With PET-OMAD-S (machine-learned potential), we obtain for Pb$_6$ZnSe$_7$ in R$\bar{3}$m, No. 166 (+2.4% strain applied along the [0001] axis) a ΔE vs. the undeformed cell of 1.918 meV atom⁻¹ and a uniaxial stress (tension positive) of 0.973 GPa.